DFT results

| crystal | case | functional | remark | core-level F 1s binding-energy shift (relative to F bonded to H in gaseous HF) [eV] | initial-state part of the F 1s shift (relative to F bonded to H in gaseous HF) [eV] | final-state (screening) part of the F 1s shift (relative to F bonded to H in gaseous HF) [eV] |
|---|---|---|---|---|---|---|
| bare MgO(100) | F atom (bonded to Mg of the surface; accepting an H bond from O) of reacted HF (split into F (on Mg) and H (on O)), coverage 0.71 per nm² | r2SCAN ΔSCF on r2SCAN+rVV10 geometries | not checked against measurements; other products may be lower | -6.39 | -3.51 | -2.88 |